Simulation summary

LaRh2IrGa4 [R-3m, No. 166] by r²SCAN → field gradient Vzz (La) 4.50 ×10²¹ V/m², field gradient's asymmetry (La) 0.00, quadrupole coupling size (La) 22.4 MHz, highest NQR line (La) 4.80 MHz, field gradient Vzz (Rh) -1.43 ×10²¹ V/m², field gradient's asymmetry (Rh) 0.00
CaIn4 [Imma] by r²SCAN → field gradient Vzz (Ca) -0.59 ×10²¹ V/m², field gradient's asymmetry (Ca) 0.74, quadrupole coupling size (Ca) 0.579 MHz, highest NQR line (Ca) 0.117 MHz
Nb4SnC2P [P-6m2, No. 187] by r²SCAN → field gradient Vzz (Sn) -26.6 ×10²¹ V/m², field gradient's asymmetry (Sn) 0.00, field gradient Vzz (C) 0.28 ×10²¹ V/m², field gradient's asymmetry (C) 0.00, field gradient Vzz (P) -1.40 ×10²¹ V/m², field gradient's asymmetry (P) 0.00
CaRhGaGe2 [I-4m2, No. 119] by r²SCAN → field gradient Vzz (Ca) -0.03 ×10²¹ V/m², field gradient Vzz (Rh) 1.09 ×10²¹ V/m², field gradient's asymmetry (Rh) 0.00, field gradient Vzz (Ga) -0.88 ×10²¹ V/m², field gradient's asymmetry (Ga) 0.00, quadrupole coupling size (Ga) 3.64 MHz
C12H12N2O5S [P-1, No. 2] by r2SCAN+rVV10 → field gradient Vzz (S) 4.34 ×10²¹ V/m², field gradient's asymmetry (S) 0.37, quadrupole coupling size (S) 7.28 MHz, highest NQR line (S) 3.72 MHz
InSbBr4 [C2/c, No. 15] by r2SCAN+rVV10 → field gradient Vzz (In) 2.42 ×10²¹ V/m², field gradient's asymmetry (In) 0.59, quadrupole coupling size (In) 45.2 MHz, highest NQR line (In) 7.32 MHz, field gradient Vzz (Sb) -16.3 ×10²¹ V/m², field gradient's asymmetry (Sb) 0.30
PuMg2H7 [P41212, No. 92] by r²SCAN → field gradient Vzz (Mg) 0.32 ×10²¹ V/m², field gradient's asymmetry (Mg) 0.91, quadrupole coupling size (Mg) 1.56 MHz, highest NQR line (Mg) 0.417 MHz
EuPaP2 [R-3m, No. 166] by r²SCAN → field gradient Vzz (Eu) -2.43 ×10²¹ V/m², field gradient's asymmetry (Eu) 0.00, quadrupole coupling size (Eu) 53.1 MHz, highest NQR line (Eu) 15.9 MHz, field gradient Vzz (P) 0.56 ×10²¹ V/m², field gradient's asymmetry (P) 0.00
Mo2Cr3C2 [C2/m, No. 12] by r²SCAN → field gradient Vzz (Mo) -6.50 ×10²¹ V/m², field gradient's asymmetry (Mo) 0.73, quadrupole coupling size (Mo) 3.46 MHz, highest NQR line (Mo) 0.956 MHz, field gradient Vzz (C) 0.75 ×10²¹ V/m², field gradient's asymmetry (C) 0.85
Rb2ScSe3 [Cmcm, No. 63] by r2SCAN+rVV10 → field gradient Vzz (Rb) 2.24 ×10²¹ V/m², field gradient's asymmetry (Rb) 0.37, quadrupole coupling size (Rb) 7.23 MHz, highest NQR line (Rb) 3.70 MHz, field gradient Vzz (Sc) 2.05 ×10²¹ V/m², field gradient's asymmetry (Sc) 0.20
Cu3NiSe4 [I-42m, No. 121] by r²SCAN → field gradient Vzz (Ni) -1.46 ×10²¹ V/m², field gradient's asymmetry (Ni) 0.91, quadrupole coupling size (Ni) 5.70 MHz, highest NQR line (Ni) 3.22 MHz, field gradient Vzz (Se) 5.02 ×10²¹ V/m², field gradient's asymmetry (Se) 0.15
CuMn3Cr8S16 [R3m, No. 160] by r²SCAN → field gradient Vzz (Cu) 1.45 ×10²¹ V/m², field gradient's asymmetry (Cu) 0.00, quadrupole coupling size (Cu) 7.72 MHz, highest NQR line (Cu) 3.86 MHz